Calculated properties

Crystal; System; Method; Remark; Result
amorphous mixed oxide of indium, gallium and zinc in the atomic proportions 2:1:1; In atom (bonded to 6 O at 2.07 to 2.51 Å), melt-quench model no. 1, without defects; r2SCAN with semicore states; "such values missed their lab check, which had only other elements; a learned potential made the glass; the sign means little, as η is near 1"; ¹¹⁵In quadrupolar coupling constant C_Q 239 MHz
a-InGaZnO4 at a low density of 5.24 g/cm³; "In atom (bonded to 5 O; 3.06 Å from the defect) at an O vacancy (charge 0; the missing O was bonded to 1 In, 1 Ga and 1 Zn; nearest metals Zn at 1.7 Å, In at 1.7 Å, Ga at 2.8 Å, In at 3.1 Å and Ga at 3.3 Å)"; r2SCAN; "not checked against measurements; a learned potential made the glass; with the core hole its sign may differ"; "initial-state chemical shift of the In 1s binding energy from its mean in the defect-free film 0.01 eV; initial-state chemical shift of the In 1s XPS binding energy from the same atom's defect-free value 0.06 eV"
gas-phase dissociative electron attachment e⁻ + HfH(NMe2)2 → Hf(NMe2)2 + H⁻; -; ωB97M-V//ωB97X-D3(BJ); not checked against measurements; thermochemical threshold at 0 K 2.18 eV
gaseous Ge(CH2Ph)Cl3⁻; doublet, anion of: (benzyl)trichlorogermane; ωB97X-D3(BJ); -; "stockholder (Hirshfeld) charge on Ge 0.25 e; Hirshfeld charge on the benzyl ligand -0.27 e; lowest Hirshfeld (stockholder) charge at any one chlorine centre -0.35 e; maximum Hirshfeld atomic charge q_max(Cl) -0.28 e; Hirshfeld spin density on Ge 0.47; Hirshfeld spin population on the benzyl ligand 0.07"